Simulation summary

HSE06 gives ZnSnAsP (Cc, No. 9) a calculated electronic band gap of 1.14 eV.
r2SCAN+rVV10 predicts that Sc2Te3 (Fddd) (no spin) has a calculated electronic band gap of 0.24 eV.
HSE06 predicts that AgCd₂AlS₄ (I-42m, No. 121) has a calculated electronic band gap of 2.46 eV.
HSE06 predicts that pyrochlore Mn₂Sc₂O₇ has a calculated electronic band gap of 3.01 eV.